First-principles data

Crystal & System & Theory & Remark & Intensity-weighted band center in the harmonic approximation [cm-1] \\
\hline
bare Cu(110) & band of the antisymmetric C-H stretch of CH3 bonded to N (4 modes per cell) at the reacting site after the step SiMe3(NMe2) → SiMe3* + NMe2*, 1.1 nm² cell & DFT (PBEsol) & such values missed their lab check in r2SCAN+rVV10; the product may have lower forms & 2924 \\